| Crystal | Symmetry | Case | measured | Theory | Remark | Result |
|---|---|---|---|---|---|---|
| HfTaPd10 | C2/m | - | - | WC+SOC | - | near-Fermi-level density of states (DOS, window half-width ≈ 0.4 eV) 0.528 states/eV per atom |
| rhombohedral Sc2GeTe | R3m, rhombohedral | - | - | PET-OMat-S (machine-learned potential) | without LO-TO splitting | ω_max(Γ) 241 cm⁻¹ |
| HfScB4 | P6/mmm | 1 + 1 superlattice | - | GGA-PBEsol | - | ρ(300 K) 6.9 μΩ-cm |
| rhombohedral vanadium iron fluoride VFeF6 | R-3, rhombohedral | under biaxial strain of -1% in the (0001) plane | - | r²SCAN | doubtful | avg. in-plane stress (+ = tension) -0.332 GPa |
| cubic calcium cadmium hydride Ca2CdH6 | Fm-3m, cubic | - | - | GGA-PBEsol | without LO-TO splitting | ω_max(Γ) 1311 cm⁻¹ |
| LaNiPdAs2 | I-4m2 | +1% biaxial strain in the (110) plane | - | MACE-MPA-0 (machine-learned potential) | without LO-TO splitting | ω_max(Γ) 209 cm⁻¹ |
| r-BN | R3m, rhombohedral | under biaxial strain of -1% in the (0001) plane | BN (cubic, F-43m): hole mobility 500 cm²/(V s) (5e+18 carriers per cm³, Hall mobility, p-type); unstrained BN (cubic, F-43m): electron mobility 200 cm²/(V s) (300 K) | PBEsol on HSE06 bands + SOC | doubtful: the result may have an error that comes from the set-up or the analysis | orientation-averaged electron mobility at 300 K 173.6 cm² V⁻¹ s⁻¹; 300 K electron mobility averaged within the strain plane 188.6 cm² V⁻¹ s⁻¹; electron drift mobility at 300 K, perpendicular to the strain plane 143.6 cm² V⁻¹ s⁻¹; μh (300 K, directional average) 134.1 cm² V⁻¹ s⁻¹; average hole mobility in the strained plane at 300 K 189.3 cm² V⁻¹ s⁻¹; p-type carrier mobility at 300 K, perpendicular to the plane of applied strain 23.44 cm² V⁻¹ s⁻¹ |
| Ga7P4Sb3 | R3m | - | - | GGA-PBEsol | - | bulk modulus K 65 GPa |